Simulation summary

- Si-wadeite (potassium tetrasilicate), calculated at 600 K: DFT-r2SCAN median mean free path of heat carriers 2.5 nm, v_median of heat-carrying phonons 3.3 km s⁻¹, median phonon lifetime (heat-carrying modes) 1.1 ps
- kappa-alumina, calculated at 300 K: DFT-r2SCAN ω at 50% κph accumulation (100 nm grains) 128 cm^-1, ω at 90% κph accumulation (100 nm grains) 361 cm^-1
- IrSbS4 (C2/m), calculated at 300 K: r2SCAN+rVV10 phonon frequency at which cumulative κ_lat reaches 50% of the total 71 cm^-1, phonon frequency at which cumulative κ_lat reaches 90% of the total 134 cm^-1
- InAsO3 (R3m), hole carriers: r2SCAN+SOC Seebeck coefficient at 300 K and a carrier concentration of 1e+18 cm⁻³ 641 μV K⁻¹, Seebeck coefficient at 300 K and a carrier concentration of 1e+19 cm⁻³ 444 μV K⁻¹, Seebeck coefficient at 300 K and a carrier concentration of 1e+20 cm⁻³ 259 μV K⁻¹, Seebeck coefficient at 300 K and a carrier concentration of 1e+21 cm⁻³ 144 μV K⁻¹
- CdGa2SnAs4 (I-42m), calculated at 300 K: r2SCAN+rVV10 cubic anharmonic force as a percentage of the harmonic force at classical thermal displacements 17, four-phonon percentage of the total scattering rate of heat-carrying phonons 13, percentage contribution of tunneling to thermal conductivity 1
- Au3SnP7 (P2_1/m), calculated at 300 K: DFT-r2SCAN κL along a 1.6 W/m-K, phonon thermal conductivity along b 1.4 W/m-K, c-axis lattice thermal conductivity 1.5 W/m-K
- YF3 (P-3c1): DFT-r2SCAN Froehlich coupling parameter of the electron polaron 14.2, αh 9.11, average longitudinal optical (LO) phonon energy 56 meV
- barium selenite (BaSeO3) (P2_1/m), conduction electrons: r2SCAN+SOC Seebeck coefficient at 900 K and a carrier concentration of 1e+18 cm⁻³ -760 μV K⁻¹, Seebeck coefficient at 900 K and a carrier concentration of 1e+19 cm⁻³ -562 μV K⁻¹, Seebeck coefficient at 900 K and a carrier concentration of 1e+20 cm⁻³ -365 μV K⁻¹, Seebeck coefficient at 900 K and a carrier concentration of 1e+21 cm⁻³ -178 μV K⁻¹